Simulation summary

RhYGe2 (No. 71) | r²SCAN + spin-orbit coupling (remark: The undoped crystal's own electrons and holes change the coefficient by 10 μV/K or more up to 10²¹ per cm³ at 300 K, up to 10²¹ at 600 K and up to 10²¹ at 900 K, and the second set's often at heavier doping and lower temperature too. Those values, of which some even have their sign reversed, hang on the overlap, and on giving electrons and holes the same relaxation time) | undoped Seebeck coefficient with scattering by density of states (300 K): 0 μV/K | undoped Seebeck coefficient with scattering by density of states (600 K): -1 μV/K | undoped Seebeck coefficient with scattering by density of states (900 K): -5 μV/K
GaInZnTeSe3 (No. 1) | r²SCAN+rVV10 and r²SCAN (remark: signs depend on the cell's orientation) | piezoelectric strain coefficient (d11): 1.0 pC/N | piezoelectric strain coefficient (d12): -0.4 pC/N | piezoelectric strain coefficient (d13): -0.2 pC/N | piezoelectric strain coefficient (d14): -3.7 pC/N | piezoelectric strain coefficient (d15): 1.4 pC/N | piezoelectric strain coefficient (d16): 0.1 pC/N
Cu2SrO3 (No. 65), T/K = 300 | r²SCAN | lattice thermal conductivity (a): 12 W/(m K) | lattice thermal conductivity (b): 8.4 W/(m K) | lattice thermal conductivity (c): 4.2 W/(m K)
InB5O10H2 (No. 5) | r²SCAN | electronic permittivity: 2.97 | ionic permittivity: 5.02 | refractive index: 1.72 | birefringence: 0.053 | reflectance below the gap: 0.071 | electronic polarisability: 13.6 Å³ per formula unit